Simulation summary

compound  symmetry  measured  theory  result
NaPO3  P21/c  NaPO3 (phase not stated): formation enthalpy = -288.6 kcal/mol (298 K)  r2SCAN  heat of formation -2.39 eV/atom
tetragonal CoBe4  No. 87  -  r2SCAN  heat of formation -0.15 eV/atom
orthorhombic Tl2Cu2SnTe4(100) slab  No. 42  -  r2SCAN  surface energy 0.19 J m⁻²
triclinic Bi4Ta2O11  No. 2  -  r2SCAN  lattice contribution to the thermal conductivity at 300 K, maximized over direction (Boltzmann equation, r2SCAN functional) 1.93 W/m·K